{"compound": "Cs4Mn5Fe3As8", "space_group": "C222", "method": "DFT (r2SCAN)", "E_form [eV per atom]": -0.56}
{"compound": "MgAl2S4", "space_group": "P-42c", "method": "DFT (r2SCAN)", "E_form [eV per atom]": -1.29}
{"compound": "TiMnIr2", "space_group": "Fm-3m", "method": "r2SCAN+rVV10", "E_form [eV per atom]": -0.77}
{"compound": "CuMg2Ni3O6", "space_group": "Cm", "method": "DFT (r2SCAN)", "E_form [eV per atom]": -1.67}
{"compound": "LuCoO3", "space_group": "P-3m1", "method": "r2SCAN+U", "E_form [eV per atom]": -2.48}
{"compound": "Ca2CO4", "space_group": "Pnma", "method": "hybrid DFT (HSE06)", "E_form [eV per atom]": -2.43}
{"compound": "BaReO3Cl3", "space_group": "P1", "method": "DFT (r2SCAN)", "E_form [eV per atom]": -2.00}
{"compound": "Hg3TeCl4", "space_group": "R3", "method": "DFT (PBE)", "E_form [eV per atom]": -0.57}
{"compound": "CsCuTiSe3", "space_group": "Cmcm", "method": "DFT (r2SCAN)", "E_form [eV per atom]": -1.14}
{"compound": "GdN3Se", "space_group": "Pm-3m", "method": "DFT (r2SCAN)", "E_form [eV per atom]": 0.42}
{"compound": "Nb2CBi", "space_group": "P63/mmc", "method": "DFT (r2SCAN)", "E_form [eV per atom]": -0.28}
{"compound": "CrCO3", "space_group": "C2/c", "method": "r2SCAN+U", "E_form [eV per atom]": -1.70}
{"compound": "Rb3FeCl5", "space_group": "Cmcm", "method": "r2SCAN+rVV10", "E_form [eV per atom]": -1.89}
{"compound": "RbNiFeF6", "space_group": "Imma", "method": "r2SCAN+U", "E_form [eV per atom]": -2.65}
{"compound": "W2NiBe2Si", "space_group": "Cmcm", "method": "DFT (r2SCAN)", "E_form [eV per atom]": -0.44}
{"compound": "HgTlSi5As3", "space_group": "P3m1", "method": "r2SCAN+rVV10", "E_form [eV per atom]": 0.04}